Calculated properties

Calculations on Y₄PtAg (F4̄3m, no. 216) with r2SCAN yield a D(E_F) with spin-orbit interaction of 0.82 per eV per atom.
With r2SCAN, we obtain for ScTiZn₆ (P6̄m2, no. 187) an absorption cross section per particle volume (C_abs/V) for a small sphere immersed in water, 400 to 700 nm of 16 μm²/μm³ and an absorption cross section per particle volume (C_abs/V) for a small sphere immersed in water, 700 to 1350 nm of 5.6 μm²/μm³.
With r2SCAN, we obtain for Ni4Al11 (P-1) a mean Bader charge on nickel atoms of -3.17 e and a mean Bader charge on aluminum atoms of 1.15 e.
With r2SCAN, we obtain for Zr2Cu2Si2AsP (P4mm) a n(Zr 4d) per atom summed over filled states of 3.2, a centroid of the occupied Zr 4d PDOS (E_F = 0) of -3.12 eV, a n(Cu 3d) per atom summed over filled states of 9.7, a centroid of the occupied Cu 3d PDOS (E_F = 0) of -3.87 eV, a n(Si 3p) per atom summed over filled states of 2.8 and a centroid of the occupied Si 3p PDOS (E_F = 0) of -3.80 eV.
With r2SCAN, we obtain for Y₂NiZn₇ (P4̄m2, no. 115) a real part of the relative permittivity at 633 nm of -10 and an ε_2 at 633 nm of 10.
Calculations on Sr₃LaTa₃O₁₂ (R3m, no. 160) with r2SCAN yield an average QTAIM atomic volume of Sr of 15.9 Å³, an average QTAIM atomic volume of La of 18.7 Å³, an average QTAIM atomic volume of Ta of 8.9 Å³ and an average QTAIM atomic volume of O of 13.0 Å³.
Calculations on Cs₆Ni₅F₁₆ (Cmce, no. 64) with r2SCAN+U yield a n(Cs 5p) per atom summed over filled states of 6.0, a centre of gravity of the occupied Cs 5p states with respect to the top of the valence band of -5.63 eV, a n(Ni 3d) per atom summed over filled states of 8.2, a centre of gravity of the occupied Ni 3d states with respect to the top of the valence band of -1.75 eV, a n(F 2p) per atom summed over filled states of 5.8 and a centre of gravity of the occupied F 2p states with respect to the top of the valence band of -2.50 eV.
With r2SCAN+U, we obtain for Fe₃Pu(BO₃)₄ (C2, no. 5) an energy above the convex hull of 34 meV/atom, a volumetric mass density of 5.28 g/cc and a DFT+SOC formation energy of -2.438 eV per atom.